Formula	Symmetry	Method	net magnetic moment μ [μB per atom]
CoCu8	I4/mmm	PBEsol	0.1